compound  symmetry  case  method  result
monoclinic indium aluminum gallium nitride In3Al2GaN6  No. 12  -  PBE  volume 10.9 A^3/atom
Bi3SbSe2Te4  -  neutral tellurium antisite on the bismuth site (site 2 of 3) in a sheet, 20 atoms per supercell  PBEsol  thickness d from the bottommost to the topmost atom 7.351 Å; avg. 1NN radial relaxation around the defect (+ outward, − inward) -0.078 Å; largest atomic shift in the host crystal 0.123 Å